DFT results

Task: estimate the HSE06 ΔSCF on r²SCAN+rVV10 geometries result for a C atom (in a molecule with no bond to the surface; bonded to 3 H and C; one of 4 alike) of intact adsorbed Zr(NEtMe)4 on (0001) surface of β-Si$_3$N$_4$ with NH$_2$ and NH coverages of 6.0 and 6.0 nm⁻² (at a coverage of 0.67/nm²) (remark: its lab check passed, but had no case like this).
Answer: core-level C 1s binding energy (from the vacuum level of the adsorbate-free surface, calibrated to one measured line) 289.30 eV

Q: What does PBEsol ΔSCF on r²SCAN+rVV10 geometries give for a C atom (bonded to O and Cr, and to 3 Ru of the surface; one of 3 alike) of intact adsorbed Cr(CO)6 on pristine ruthenium (0001) substrate (at a coverage of 0.99/nm²) (remark: its lab check passed, but had no case like this; at best metastable, as a reacted form is lower)?
A: The core-level C 1s binding energy (from the Fermi level, calibrated to one measured line) is 285.45 eV.